Computed values

| crystal | space group | method | result |
|---|---|---|---|
| tetragonal TlNi₂Te₂ | I4/mmm, tetragonal | r2SCAN meta-GGA | net magnetic moment 0.2 μB/atom |
| triclinic Be₆In₅Al₇Si₆N₂₄ | P1, triclinic | r2SCAN meta-GGA | density 4.48 g/cm³; energy above competing phases 55 meV/atom; cohesive energy 5.37 eV/atom |